Simulation summary

| compound | case | functional | remark | BE(F 1s) relative to E_vac of the surface prior to adsorption (single-line experimental calibration) [eV] |
|---|---|---|---|---|
| hydroxyl-terminated monoclinic HfO2 (-111) (terminal OH: 2.3 nm⁻², bridging OH: 2.3 nm⁻², H2O: 2.3 nm⁻²) | F atom (in C5HF6O2; bonded to C; one of 6 alike) of reacted hexafluoroacetylacetone (enol) (split into C5HF6O2 (on Hf) and H (on O)), coverage 0.76 per nm² | r2SCAN ΔSCF on r2SCAN+rVV10 geometries | its lab check passed, but had no case like this; other products may be lower | 693.33 |